{"formula": "2H-MoS2", "sg": "P63/mmc", "xc": "vdW-DF-cx", "net moment [μB per atom]": 0.00}
{"formula": "SrAg2", "sg": "P6/mmm", "xc": "r2SCAN+rVV10", "net moment [μB per atom]": 0.00}
{"formula": "PdPt3S4", "sg": "Cmmm", "xc": "DFT (r2SCAN)", "net moment [μB per atom]": 0.00}
{"formula": "Li4B3C", "sg": "P-3m1", "xc": "r2SCAN+rVV10", "net moment [μB per atom]": 0.00}
{"formula": "BaZnGeF", "sg": "P4/nmm", "xc": "r2SCAN+rVV10", "net moment [μB per atom]": 0.00}
{"formula": "NaTlSe", "sg": "F-43m", "xc": "DFT (r2SCAN)", "net moment [μB per atom]": 0.00}
{"formula": "RbNaSiO3", "sg": "Pc", "xc": "DFT (PBEsol)", "net moment [μB per atom]": 0.00}
{"formula": "TlPaO4", "sg": "R-3m", "xc": "DFT (PBEsol)", "net moment [μB per atom]": 0.00}